Simulation summary

The neutral point defect V_{Co} in Mg2RuCoSb2 (space group C2/c) (24-atom cell, from the pure elements) was studied in SOGGA (remark: doubtful: it includes the strain energy of another functional's geometry), where its formation energy equals 0.26 eV.

Within MACE-MPA-0 (machine-learned potential), the neutral point defect V_{S} (site 1 of 3) in ordered TiPtS1.5Se2.5 (space group Pm) (24-atom cell, from the pure elements) (remark: doubtful: it includes the strain energy of another functional's geometry) is found to have a formation energy of 2.35 eV.

The neutral point defect V_{N} (next to 3 Al and 1 Ga) in Ga2AlN2P (space group P3m1) (24-atom cell, from the pure elements) was studied in GGA-PBEsol, where its formation energy equals 4.06 eV.

Within optPBE-vdW, the neutral point defect V_{Y} (next to 6 Al, 12 Ni and 2 Y) in YNi3AlB (space group P6/mmm) (36-atom cell, from the pure elements) (remark: doubtful: it includes the strain energy of another functional's geometry) is found to have a formation energy of 1.06 eV.

The neutral point defect V_{Se} (site 2 of 2) in Ga6Te3Se2S (space group Cm) (36-atom cell, from the pure elements) was studied in HSE06+D3(BJ) (remark: doubtful: it includes the strain energy of another functional's geometry), where its formation energy equals 3.62 eV.

Within HSE, the neutral point defect V_{Fe} in iron(III) oxide bromide (space group P2/c) (24-atom cell, from the pure elements) (remark: doubtful: it includes the strain energy of another functional's geometry) is found to have a formation energy of 7.59 eV.

Within r²SCAN, the neutral point defect Pd_{Nb} (site 2 of 4) in Nb4IrPd3Si4 (space group Pm) (24-atom cell, from the pure elements) is found to have a formation energy of 0.98 eV.

A neutral Y-on-Na antisite (site 2 of 2) in KNa2YCl6 (space group R3) (30-atom cell, from the pure elements) was studied in GGA-PBEsol, where its formation energy equals 1.97 eV.